Computed values

RuAuF₆ (P3̄1c, no. 163); BEEF-vdW; largest atomic spin magnetic moment: 1.939 Bohr magnetons
Ba₂AlPbS₆ (P4/mmm, no. 123); MACE-MPA-0 (machine-learned potential); lowest zone-centre optic mode frequency (negative when imaginary): -84.13 1/cm
In₂Hf₃N₄ (P3̄m1, no. 164); r2SCAN+SOC; electronic density of states near the Fermi level (within about 0.2 eV): 0.190 states/eV per atom
VNi₂Si₃ (R3m, no. 160); PBEsol; cell volume per atom: 13.1 Å³ per atom
ordered PbS₀.₅Se₀.₅, 2D form, +0.8% in-plane biaxial strain; PBEsol (remark: doubtful); electron affinity χ: 3.14 eV
SrBi2HfO6 (R3); SCAN; formation enthalpy: -2.40 eV atom⁻¹
UFeGa₅ (P4/mmm, no. 123); LDA; electronic density of states near the Fermi level (within about 0.4 eV): 0.987 states/eV per atom; largest atomic spin magnetic moment: 1.242 Bohr magnetons
lead iron tantalate (Pmm2, no. 25); HSE06 (remark: not the ground state); theoretical energy gap: 2.13 eV
Ir₂NiSn (P4/mmm, no. 123); PBEsol+DMFT; long-time d-shell moment in the paramagnet (maximum over sites): 0.151 Bohr magnetons; largest instantaneous d-shell moment m_inst: 1.055 Bohr magnetons; quasiparticle mass renormalisation: 1.185
TiNbSn₂As₂ (P4mm, no. 99); PBEsol; electronic density of states near the Fermi level (within about 0.2 eV): 0.333 states/eV per atom; arithmetic mean of the Voigt and Reuss shear moduli: 60.43 GPa; aggregate Young's modulus Y (VRH): 154.4 GPa; elastic constant C11: 188.9 GPa; elastic constant C12: 109.2 GPa; elastic constant C13: 50.71 GPa
Fe₄Ni₅ (I4/mmm, no. 139); PBEsol+DMFT; theoretical energy gap: 0.00 eV
C₆H₃I₂NSe₃ (P1̄, no. 2), -1.5% [010] uniaxial strain; HSE06+D3; theoretical direct band gap: 0.990 eV; strain energy: 0.164 meV/atom; σ (uniaxial, tension positive): -0.122 GPa
manganese bromide (C2/m, no. 12); HSE06; net spin moment: 0.00 μ_B/atom
Ca₃Cu₂Hg₂P₄ (P3̄m1, no. 164); BEEF-vdW (remark: doubtful: the gap is so narrow that the bands may be inverted); electron effective mass m*: 0.09 mₑ
SrRuCoO₆ (P312, no. 149); EV93; theoretical energy gap: 0.00 eV
UCo₂Si₂ (P4/nmm, no. 129); PBEsol+SOC; electronic density of states near the Fermi level (within about 0.2 eV): 1.651 states/eV per atom; largest atomic spin magnetic moment: 0.172 Bohr magnetons; maximum absolute m_orb over all atomic sites: 0.267 Bohr magnetons